## PtRhZn6 (Pmm2, No. 25)
r2SCAN results
states at the Fermi level: 0.30 per eV per atom

## HfTiPd4Zn2 (P4/mmm)
r2SCAN results
states at the Fermi level: 0.59 per eV per atom

## Fe2Se2Y5 (Cmcm, No. 63)
r2SCAN results
states at the Fermi level: 0.56 per eV per atom

## Ni4ScSn (F-43m, No. 216)
r2SCAN results
states at the Fermi level: 0.72 per eV per atom

## Ag2Al3Zn8 (P2/m, No. 10)
r2SCAN results
states at the Fermi level: 0.23 per eV per atom

## CuPt2ScSr (I-4m2, No. 119)
r2SCAN results
states at the Fermi level: 0.51 per eV per atom

## Au4In9Sr11 (Cmmm, No. 65)
r2SCAN results
states at the Fermi level: 0.40 per eV per atom

## N5Sc8 (R-3m, No. 166)
r2SCAN results
states at the Fermi level: 0.48 per eV per atom

## CuPtZr4 (P4/mmm, No. 123)
r2SCAN results
states at the Fermi level: 0.60 per eV per atom

## Co5Nb (Cmmm, No. 65)
r2SCAN results
states at the Fermi level: 0.60 per eV per atom

## Ag3Al4 (R3m)
r2SCAN results
states at the Fermi level: 0.24 per eV per atom

## GeIrY (P4/nmm, No. 129)
r2SCAN results
states at the Fermi level: 0.40 per eV per atom

## AlInLaY (P4mm, No. 99)
r2SCAN results
states at the Fermi level: 0.53 per eV per atom

## Cu3La2Mg (P-3m1, No. 164)
r2SCAN results
states at the Fermi level: 0.68 per eV per atom

## YFe4Sb12 (Im-3)
r2SCAN results
states at the Fermi level: 0.22 per eV per atom

## Mg3Pd3In2 (Immm)
r2SCAN results
states at the Fermi level: 0.32 per eV per atom

## AcAl3Pd2 (P6/mmm, No. 191)
r2SCAN results
states at the Fermi level: 0.42 per eV per atom

## Ba2BiO6Te (Fm-3m, No. 225)
r2SCAN results
states at the Fermi level: 0.17 per eV per atom

## RaInP (Pnma)
r²SCAN+rVV10 results
states at the Fermi level: 0.034 per eV per atom

## Si2V (I4/mmm, No. 139)
r2SCAN results
states at the Fermi level: 0.38 per eV per atom

## Ca3N6Sc2Ta (C2/m, No. 12)
r2SCAN results
states at the Fermi level: 0.39 per eV per atom

## AgAl2La2 (C2/m, No. 12)
r2SCAN results
states at the Fermi level: 0.56 per eV per atom

## Cu3La2Zn (Fmmm, No. 69)
r2SCAN results
states at the Fermi level: 0.60 per eV per atom

## Al3Sc3Zn2 (Cmcm, No. 63)
r2SCAN results
states at the Fermi level: 0.52 per eV per atom

## Mo2V6W (Fmmm, No. 69)
r2SCAN results
states at the Fermi level: 1.05 per eV per atom

## Al5Ge8Yb7 (C2/m, No. 12)
r2SCAN results
states at the Fermi level: 0.54 per eV per atom

## Y3Pd2Ge4 (C2/m)
r2SCAN results
states at the Fermi level: 0.32 per eV per atom

## AlBa2S4 (P2_1/m, No. 11)
r²SCAN+rVV10 results
states at the Fermi level: 0.078 per eV per atom

## Ni2SnU2 (P4/mbm, No. 127)
r2SCAN results
states at the Fermi level: 0.80 per eV per atom

## Ge2NiPt (Pmc2_1, No. 26)
r2SCAN results
states at the Fermi level: 0.27 per eV per atom

## Ag4In2Sr3 (C2/m, No. 12)
r2SCAN results
states at the Fermi level: 0.61 per eV per atom

## RuV (Pmma, No. 51)
r2SCAN results
states at the Fermi level: 0.44 per eV per atom